First-principles data

Formula & Symmetry & System & Theory & Remark & E − E(Pm order, 38% unlike pairs) [meV/atom] \\
\hline
Ga3AlN4 & Pm & Pm order with 42% unlike pairs & SevenNet-0 (machine-learned potential) & - & 0.041 \\
GaAl3N4 & Cm & P3m1 order & LDA & doubtful: it includes the strain energy of another functional's geometry & 2.793 \\